Calculated properties

body-centered cubic Ag by SCC-DFTB (tight binding) → density of electronic states g(E) within roughly 0.2 eV on either side of the Fermi level 0.350 states/eV per atom, mean Fermi velocity ⟨vF⟩ 11.50 10⁵ m/s, energy relative to the face-centred cubic (fcc) structure 17.58 meV per atom
ordered Hf0.5Zr0.5N [P-6m2], (0001) biaxial strain, ε = -0.8% by GGA-PBE → density of electronic states g(E) within roughly 0.2 eV on either side of the Fermi level 0.259 states/eV per atom
C15 NbCr2 [Fd-3m], (111) biaxial strain, ε = +1% by GGA-PBEsol → density of electronic states g(E) within roughly 0.2 eV on either side of the Fermi level 1.080 states/eV per atom, elastic strain energy 2.683 meV per atom, mean biaxial stress (tension positive) 3.208 GPa
CoPdF4 [Cmmm] by PBEsol+U (remark: doubtful: the run may have ended in a false, metastable or unconverged electronic or spin state) → density of electronic states g(E) within roughly 0.2 eV on either side of the Fermi level 1.649 states/eV per atom, spin polarisation near the Fermi level -28.49 %, highest spin magnetic moment among all atomic sites 2.763 Bohr magnetons
VWO5 [I4mm], at 6 GPa by r²SCAN → density of electronic states g(E) within roughly 0.2 eV on either side of the Fermi level 0.307 states/eV per atom
GeSiCSn [Pmn21], -1.5% [100] uniaxial strain by GGA-PBEsol → density of electronic states g(E) within roughly 0.2 eV on either side of the Fermi level 0.291 states/eV per atom, uniaxial stress σ (positive in tension) -3.304 GPa
Si4CSn3 [Pm], +2.4% [100] uniaxial strain by TPSS → density of electronic states g(E) within roughly 0.2 eV on either side of the Fermi level 0.226 states/eV per atom
hexagonal ReB2, at 8 GPa by LAK → density of electronic states g(E) within roughly 0.2 eV on either side of the Fermi level 0.198 states/eV per atom
hcp Y [P63/mmc] by PW91 → density of electronic states g(E) within roughly 0.2 eV on either side of the Fermi level 1.929 states/eV per atom, mean Fermi velocity ⟨vF⟩ 2.893 10⁵ m/s
NbO2 [Fm-3m], at 6 GPa by GGA-PBEsol → density of electronic states g(E) within roughly 0.2 eV on either side of the Fermi level 1.107 states/eV per atom, mean Fermi velocity ⟨vF⟩ 2.012 10⁵ m/s
LiMo3Te6 [P-3m1] by DFT-LDA → density of electronic states g(E) within roughly 0.2 eV on either side of the Fermi level 0.548 states/eV per atom
ordered Ta0.5Nb0.5P [P-6m2] by PBEsol+SOC → density of electronic states g(E) within roughly 0.2 eV on either side of the Fermi level 0.178 states/eV per atom, mean Fermi velocity ⟨vF⟩ 3.161 10⁵ m/s
Ba2Pd4PAs3 [P4mm] by vdW-DF-cx (remark: doubtful) → density of electronic states g(E) within roughly 0.2 eV on either side of the Fermi level 0.394 states/eV per atom
CoRu [R-3m] by r²SCAN (remark: not the ground state) → density of electronic states g(E) within roughly 0.2 eV on either side of the Fermi level 1.261 states/eV per atom, mean Fermi velocity ⟨vF⟩ 4.131 10⁵ m/s
rock-salt TaC [Fm-3m], +3% [001] uniaxial strain by GGA-PBE → density of electronic states g(E) within roughly 0.2 eV on either side of the Fermi level 0.324 states/eV per atom, mean Fermi velocity ⟨vF⟩ 9.401 10⁵ m/s, uniaxial stress σ (positive in tension) 18.80 GPa
MgHg2SnO5 [P3m1] by r²SCAN+D3(BJ) → density of electronic states g(E) within roughly 0.2 eV on either side of the Fermi level 0.450 states/eV per atom